Calculated properties

According to r2SCAN+rVV10, hexagonal BN(0001) grown on monoclinic Nb$_2$O$_5$(001) has a work of separation of 0.24 J m⁻², a d$_{min}$ (film–substrate) of 2.66 angstrom and an interfacial dipole shift of -0.12 eV.
According to r2SCAN+rVV10, P6/mmm SrAg5(10-10) on R-3m CuCrO2(1-102) (remark: this method failed a lab check: work of separation) has a work of separation of 1.57 J m⁻².
At the r2SCAN+rVV10 level, tetragonal LaCuOSe(100) grown on cubic GaSb(110) shows a work of separation of 0.50 J m⁻², a d$_{min}$ (film–substrate) of 2.61 angstrom and an interfacial dipole shift of -0.88 eV.
According to r2SCAN+rVV10, the Si$_3$N$_4$(0001) (β-silicon nitride structure)–Ir(001) interface (remark: this method failed its lab check) has a work of separation of 2.61 J m⁻², an interfacial work of adhesion (bounded above by 2γ of the metal) of 2.61 J m⁻² and an equilibrium wetting angle θ$_{eq}$ of 105 deg.
According to r2SCAN+rVV10, antifluorite Be$_2$C(111) grown on enargite-type Cu$_3$PSe$_4$(110) has a work of separation of 0.54 J m⁻², a d$_{min}$ (film–substrate) of 2.07 angstrom and an interfacial dipole shift of -0.77 eV.
At the r2SCAN+rVV10 level, orthorhombic Y$_3$Ge$_4$(001) grown on orthorhombic Pd$_7$Se$_4$(100) shows a work of separation of 3.03 J m⁻², a d$_{min}$ (film–substrate) of 2.43 angstrom and a contact potential difference V$_{CPD}$ of -1.96 eV.
According to r2SCAN+rVV10, tetragonal Ni$_3$P(110) grown on cubic LaS(100) has a work of separation of 2.01 J m⁻², a d$_{min}$ (film–substrate) of 2.29 angstrom and a contact potential difference V$_{CPD}$ of 2.84 eV.
According to r2SCAN+rVV10, orthorhombic PtGe$_2$(010) grown on hexagonal ZrB$_2$(10$\bar{1}$1) has a work of separation of 2.33 J m⁻², a d$_{min}$ (film–substrate) of 2.12 angstrom and a contact potential difference V$_{CPD}$ of 0.43 eV.